{"compound": "(10-10) Sn₂CuAu surface", "space_group": "#164", "system": "3.7 Å thick film", "method": "GGA-PBEsol", "average DOS within approximately ±0.2 eV of the Fermi level [states/eV per atom]": 0.530}
{"compound": "face-centered tetragonal In", "method": "GGA-PBE", "average DOS within approximately ±0.2 eV of the Fermi level [states/eV per atom]": 0.464, "average v_F [10⁵ m/s]": 14.35}